First-principles data

When an O atom (bonded to 3 Ga; 3.84 Å from the defect) at interstitial H (charge +1; as a hydroxyl; nearest metals Ga at 2.3 Å, Ga at 2.4 Å, In at 2.6 Å, Ga at 3.0 Å and Ga at 3.0 Å) in amorphous InGaZnO4 (cooled at 3 K/ps) is calculated with LAK on r2SCAN geometries (remark: such values missed their lab check; a learned potential made the glass), the quadrupole coupling C_Q of ¹⁷O is 4.33 MHz.
When an N atom (in C7H12HfNO2; bonded to 2 C and Hf; accepting an H bond from O) of the adsorbed product of the step O-Hf(C5H5)(NMe2)2* + H2O2 → O-Hf(C5H5)(NMe2)(OOH)* + HNMe2 (earlier: HfCp(NMe2)3 binds at O-H and loses NMe2 as HNMe2) on α-cristobalite SiO2 (101) with silanol number α_OH = 4.9 nm⁻² (single silanols) (surface concentration Γ = 0.61 nm⁻²) is calculated with PBEsol ΔSCF on r2SCAN+rVV10 geometries (remark: its lab check passed, but had no case like this; the product may have lower forms), the core-level N 1s binding energy (from the vacuum level of the adsorbate-free surface, calibrated to one measured line) is 403.40 eV.
When interstitial Ni in monoclinic HfO2 (P21/c) (charge -1, spin 1/2, about C1 symmetry, nucleus: Hf with 7 O at 2.10 to 2.26 Å and 1 Ni at 2.71 Å, 2.71 Å from the atom with the most spin) is calculated with PBEsol on HSE06 geometries (remark: this charge is never the stable one), the net spin on the atom (in its Voronoi cell) is 0.038 electrons.
When the reaction MoCl5 → MoCl4* + Cl* at a full inhibitor layer of pivalic acid (bound by tBuCOOH → C5H9O* + O* + ½ H2; 2.6 per nm²) on clean (110) facet of Mo (1.54 nm² slab cell, gas phase at 10 Pa) is calculated with transition-state theory on optB88-vdW//r2SCAN+rVV10 (remark: not checked against measurements; from a constrained structure, not a true saddle; other bonds change too; the adsorbed precursor is ionized, so this holds only at about one per cell; the inhibitors move aside, over an unknown barrier; the product can fall back, so it assumes a further step that takes 1 s; the top may be a constrained point on the way into the layer; with estimated vibrations), the log10 of the net rate per site in s⁻¹, ignoring competing reactions (250 °C) is 1.6, the log10 of the net rate per site in s⁻¹, ignoring competing reactions (400 °C) is -1.9 and the log10 of the net rate per site in s⁻¹, ignoring competing reactions (550 °C) is -4.1.
When a single Ir adatom on Ru(0001) under 3% of biaxial tension is calculated with transition-state theory on RPBE with r2SCAN+rVV10's prefactor (remark: not checked against measurements), the rate per path of hopping in the easiest direction (25 °C) is 22 s⁻¹, the rate per path of hopping in the easiest direction (100 °C) is 3700 s⁻¹, the rate per path of hopping in the easiest direction (250 °C) is 1.3e+06 s⁻¹ and the rate per path of hopping in the easiest direction (400 °C) is 3.3e+07 s⁻¹.
When an isolated In adatom on H-passivated Si(111) with one H per top-layer Si atom is calculated with r2SCAN+rVV10 (remark: a lower site between the capping atoms may have been missed), the distance to the nearest H atom (at the easiest hop's saddle) is 2.39 Å, the height above the clean surface's outermost atom (at the easiest hop's saddle) is 0.89 Å, the Bader charge (at the easiest hop's saddle) is 0.51 e and the magnitude of its Hirshfeld spin moment (at the easiest hop's saddle) is 0.22 μB.